DFT results

| compound | space group | system | functional | remark | result |
|---|---|---|---|---|---|
| Mo2SnN | R3m, No. 160 | - | LDA+SOC | doubtful: it includes the strain energy of another functional's geometry | formation energy per atom -0.24 eV/atom |
| lithium thioantimonate | I-42m, No. 121 | - | vdW-DF3-opt1 | - | volume per atom 21.3 A^3/atom |
| GaAl4N5 | Immm, No. 71 | - | r2SCAN meta-GGA | - | minimum optical phonon frequency ω_min at the Γ point (imaginary modes negative) 164.4 cm-1; mean phonon thermal conductivity κ_ph at a temperature of 300 K 30.54 W m-1 K-1; lattice thermal conductivity (κ_xx + κ_yy + κ_zz)/3 at room temperature with one isotope per element 30.73 W m-1 K-1 |
| ZrCo2BSi | I4mm | - | SevenNet-l3i5 (machine-learned potential) | - | formation energy per atom -0.73 eV/atom |
| CsPbInCl6 | P312 | - | r²SCAN+rVV10 | - | volume per atom 35.8 A^3/atom |
| AuSn | P21/m, No. 11 | - | r2SCAN meta-GGA | - | DOS within ~0.2 eV of E_F 0.395 states/eV per atom; mean magnitude of the group velocity on the Fermi surface 10.72 10⁵ m/s |
| Ba2ZnF6 | P-3m1, No. 164 | - | GGA-PBEsol | - | minimum optical phonon frequency ω_min at the Γ point (imaginary modes negative) -66.31 cm-1; average high-frequency dielectric constant 2.773; n_avg (long-wavelength limit, mean over directions) 1.665; birefringence n_∥ − n_⊥ relative to the optic axis -0.001 |
| In3Sn2 | P-3m1, No. 164 | - | MACE-MPA-0 (machine-learned potential) | - | G_H 7.98 GPa; E_VRH 22.11 GPa; C11 38.34 GPa; C12 27.75 GPa; C13 27.86 GPa; C33 45.47 GPa |
| RbHgInBr6 | P312 | on the lattice of CsHgInBr6 | DD-PBE0 | doubtful: a control may not isolate what it is meant to, or may not be quite as described | computed bandgap energy 4.59 eV |
| BaCu2Se2 | P-3m1, No. 164 | at the lattice parameters of SrCu2Se2 | GGA-PBEsol | without LO-TO splitting | highest optical phonon frequency at Γ 214 cm-1 |
| BaSrMg4In2Ga2 | Amm2 | - | r²SCAN+SOC | - | volume per atom 26.9 A^3/atom |
| Pd2B | I4/mcm, No. 140 | - | r²SCAN+rVV10 | - | formation energy per atom -0.10 eV/atom |